DFT results

crystal & case & functional & remark & result \\
\hline
N dopant at the O site of amorphous In-Zn-O with cation ratio In:Zn = 5:1 & O site, d(In–O) = 2.09, 2.10, 2.16 Å in the defect-free cell, E$_F$ = E$_{CBM}$, chemical potentials from ½N$_2$ and ½O$_2$ & DD-PBE0 & a learned potential made the glass; not checked against measurements, and a related check on crystals missed; one site in one model; may include the glass's own relaxation & formation energy (charge +1) 4.96 eV; formation energy (charge -1) 4.06 eV \\
PF$_2$O adsorbed on the Rh(211) surface & - & rev-vdW-DF2 & this method missed its lab check & formation energy (against H2O(g), PH3(g), HF(g) and H2(g)) -3.18 eV \\
CCHCHCHCHC on Ru/Si-terminated RuSi(110) (CsCl prototype) & - & optB88-vdW//rev-vdW-DF2 & the same calculation in rev-vdW-DF2 missed its lab check & formation energy (against CH4(g) and H2(g)) 7.54 eV \\
adsorbed SiBr on the Mo–Si-terminated t-MoSi$_2$(110) surface (t = tetragonal) & - & optB88-vdW//rev-vdW-DF2 & the same calculation in rev-vdW-DF2 missed its lab check; some starts fell apart, so it may be short-lived & formation energy (against SiH4(g), HBr(g) and H2(g)) -1.67 eV \\
missing oxygen atom in amorphous In-Ga-Zn oxide with In, Ga and Zn in the atomic ratio 2:1:3 & mean across sites, E$_F$ at CBM, reservoir ½O$_2$ & HSE06 & a learned potential made the glass; not checked against measurements & formation energy (charge +2) 2.85 eV \\
interstitial O in amorphous In-Ga oxide (In:Ga = 3:1) & at a site where it rests at charge 0 as a peroxide ion, with O bonded to Ga at 1.90 Å, In at 2.24 Å, In at 2.45 Å, and O bonded to In at 2.18 Å, In at 2.28 Å, Fermi level at the conduction band minimum, against ½O2 & DD-PBE0 & a learned potential made the glass; not checked against measurements, and a related check on crystals missed; a single hole may be bound too weakly; one site in one model & formation energy (charge -1) 0.63 eV \\
Mo/N-terminated β-Mo$_2$N(001) with adsorbed MoO(HCl)(NH$_2$)Cl$_3$ & - & r2SCAN+rVV10//rev-vdW-DF2 & the same calculation in rev-vdW-DF2 missed its lab check; may include the slab's own magnetism; some starts fell apart, so it may be short-lived & formation energy (against Mo(s), HCl(g), NH3(g), H2O(g) and H2(g)) -5.74 eV \\
amorphous gallium zinc oxide (Ga:Zn = 2:1 in atomic ratio) with interstitial chlorine & site where it sits as a chloride ion in charge state -1, Cl bonded to Ga at 2.26 Å and Zn at 2.55 Å, E$_F$ at the CBM, relative to ½Cl$_2$ & r²SCAN & a learned potential made the glass; not checked against measurements; one site in one model; includes a lasting rearrangement of the glass & formation energy (charge -1) -0.48 eV \\